{"compound": "wurtzite gallium(III) nitride", "system": "In–vacancy complex (InGa–VGa), charge -1, spin 1, about Cs symmetry, nucleus: In with 4 N at 2.04 to 2.19 Å, part of the defect, 4.57 Å from the atom with the most spin", "method": "PBEsol on HSE06 geometries", "quadrupolar coupling constant C_Q of ¹¹⁵In [MHz]": -211, "spin-up minus spin-down electron count in the atom's Voronoi cell [electrons]": 0.004}
{"compound": "α-quartz silicon dioxide", "system": "Al–As complex (AlSi–AsSi), spin state with total moment 1 μB for defect charge +1 and 0 μB for defect charge 0", "method": "r²SCAN + one-dimensional multiphonon theory with HSE06 coupling", "remark": "from an extrapolated curve; such values missed their lab check badly, and real capture can be far faster", "direct multiphonon-emission cross section for valence-band hole capture at 300 K, q = 0 [cm²]": 4.4e-17}
{"compound": "gas-phase ion-pair formation e⁻ + Te(OiPr)2 → Te(OiPr)⁻ + OiPr⁺ (rearranged) + e⁻", "method": "r²SCAN-D4//ωB97X-D3(BJ)", "remark": "not checked against measurements", "thermodynamic threshold (T = 0 K) [eV]": 6.17}
{"compound": "c-boron nitride", "system": "antisite N on the B sublattice (NB), charge state -1, total spin 1/2, point group approx. Cs", "method": "r²SCAN on HSE06 geometries", "total net spin on boron atoms [electrons]": 0.03, "total net spin on nitrogen atoms [electrons]": 0.97}
{"compound": "monoclinic ZrO2", "space_group": "P21/c", "system": "interstitial C, net spin 1 μB at charge -3 and 0 μB at charge -4, in a metastable form at charge -4", "method": "DFT-r2SCAN", "remark": "one charge is never the lowest (negative U); the same atoms are lower as another defect; such barriers missed their lab check, and real ones can be far lower", "ΔE_b for electron capture, q = -3 (classical, from potential energy curves along the configuration coordinate) [eV]": 0.07, "Marcus electron-capture barrier, q = -3 [eV]": 0.07}
{"compound": "free-standing single layer of 1T-PtS2 with one adsorbed palladium atom", "method": "DFT-HSE06", "remark": "a charge is only barely stable", "preferred charge state when the Fermi level lies at the middle of the band gap [e]": 0.00, "highest stable charge state [e]": 1, "lower end of the range of stable charges [e]": -1}
{"compound": "monoclinic gallia", "system": "substitutional Mo impurity at the Ga site (MoGa), charge +1, spin 1, on the Ga site with 6 O at a mean 2.00 Å, about C1 symmetry, nucleus: Ga with 4 O at 1.82 to 1.87 Å, 3.4 Å from the atom with the most spin", "method": "PBEsol on HSE06 geometries", "remark": "the isotropic part lacks core polarization", "Fermi contact term for ⁶⁹Ga [MHz]": 46.7, "⁶⁹Ga anisotropic hyperfine parameter b (A∥ = a + 2b) [MHz]": 1.82}
{"compound": "Ge at the Cu/SiO2 coincidence phase boundary, (111) plane of Cu against the O-terminated (0001) plane of α-quartz SiO2", "system": "A = 0.66 nm² per solute, coincidence lattice of 4:1 surface meshes, azimuthal rotation 0°, SiO2 strained by 2.8% and 2.8%", "method": "DFT-PBEsol", "remark": "not checked against measurements; an idealized interface, with no sites tried inside the SiO2", "min E_seg vs. substitutional solute in bulk Cu (E_seg < 0: segregation favored) [eV]": -0.28}
{"compound": "In on Al's site near the interface of amorphous Al2O3 on amorphous In3GaZn2O8", "system": "2.0 Å into the amorphous Al2O3 from interface 2, at a site bonded to 4 O, Fermi level at the VBM of amorphous In3GaZn2O8, against tetragonal In and fcc Al", "method": "DFT-r2SCAN", "remark": "one site in one model; not checked against measurements", "E^f (q = 0) [eV]": 4.53}
{"compound": "interstitial C near the interface of nitrided SiO2 on 4H-SiC(11-20)", "system": "0.9 Å into the amorphous SiO2 from interface 2, bonded to 1 N at charge +2, bonded to 1 H + 1 O + 2 Si at charge -2", "method": "DFT-HSE06", "remark": "one site in one model; the defect moves or rebonds away from this site; this method missed its lab check; includes rebonding", "vertical (0 → -1) level relative to the valence band maximum of 4H-SiC [eV]": 3.58, "lattice relaxation energy following the vertical 0 → -1 transition [eV]": 0.66, "vertical (-1 → 0) level relative to the valence band maximum of 4H-SiC [eV]": 1.54, "lattice relaxation energy following the vertical -1 → 0 transition [eV]": 1.38, "offset ΔQ of the potential energy minima in the configuration coordinate diagram, 0/-1 [amu^½ Å]": 18.7}
{"compound": "amorphous In-Ga-Zn oxide (In:Ga:Zn = 1:3:6)", "system": "O atom (bonded to 1 In and 2 Zn; 2.91 Å from the defect) at an O vacancy with one H 2.9 Å away (charge -1; as H on metal; the missing O was bonded to 1 Ga and 3 Zn; the metals nearest to the vacant site are Zn at 1.7 Å, Ga at 1.7 Å, Zn at 1.7 Å, Zn at 2.6 Å and Zn at 2.9 Å)", "method": "LAK on r²SCAN geometries", "remark": "such values missed their lab check; a learned potential made the glass; metals trap two of the electrons, and in HSE06 such forms are almost never as stable as charge +1", "¹⁷O quadrupole coupling C_Q (eQV_zz/h) [MHz]": 4.64}
{"compound": "SiHMe3 adsorbed on bare wurtzite ZnO(10-10)", "system": "coverage 0.75 per nm², intact", "method": "RPBE-D3//r²SCAN+rVV10", "remark": "not checked against measurements; at best metastable, as a reacted form is lower in r2SCAN+rVV10", "electronic adsorption energy ΔE_ads, exothermic negative [eV]": -0.91}
{"compound": "zero-bias junction of FE Hf0.5Zr0.5O2(001) (Pca2_1) with N-terminated NbN(111) on both sides", "system": "abrupt monodomain MFM stack, ordered alloy of 8 cation layers, rs-NbN strained to the ferroelectric's lattice, P with respect to cubic fluorite", "method": "RPBE on r²SCAN+rVV10 geometries", "remark": "not checked against measurements; an electrode reconstructed", "internal electric field along the film normal (positive along the polarization) [MV/cm]": 9.5}
{"compound": "bare A face of InP(111) reconstructed with 2×2 periodicity", "system": "reaction H2S(g) → SH* + H* (dissociative adsorption; SH goes to the In atom and H to the P atom) at two bonded surface atoms (bare In and bare P), cell cross-section 1.80 nm² parallel to the surface", "method": "r²SCAN+rVV10", "Bader charge of the reacting In atom at the transition state [e]": 0.96, "Bader charge of the reacting P atom at the transition state [e]": -0.74, "Bader charge of the reacting S atom at the transition state [e]": -0.34, "Bader charge of the reacting H atom at the transition state [e]": 0.12}
{"compound": "amorphous indium gallium zinc oxide with an atomic ratio of In:Ga:Zn = 4:2:3", "system": "O atom (neighbours Ga at 1.90 Å (which has 4 O), Zn at 2.06 Å (4 O), In at 2.10 Å (4 O), In at 2.29 Å (5 O); 2.2 Å from the defect) at an O vacancy (charge +2; the missing O was bonded to 2 In, 1 Ga and 1 Zn; nearest metals In at 2.1 Å, Zn at 2.3 Å, Ga at 2.5 Å, In at 2.7 Å and In at 3.4 Å)", "method": "r²SCAN with half a core hole", "remark": "such values missed their lab check; a learned potential made the glass", "defect-induced shift of the same atom's O K-edge onset [eV]": 0.20, "centre-of-gravity shift of the O K-edge absorption spectrum with respect to the same atom in the defect-free cell [eV]": -0.02}
{"compound": "AlAs (F-43m) with Se on 6.25% of the As sites (1.4×10²¹ cm⁻³)", "system": "periodic array of neutral dopants, at the undoped r2SCAN lattice, no spin-orbit coupling", "method": "TASK on r²SCAN geometries", "remark": "not checked against measurements", "dopant-induced shift of the lowest CBM sublevel [eV]": -0.296, "lowest-sublevel spectral weight of the split conduction band minimum (CBM) [%]": 33, "ΔE_C on doping, 2nd-lowest sublevel of the split edge [eV]": -0.053, "spectral weight of the first excited sublevel of the split conduction band minimum (CBM) [%]": 67}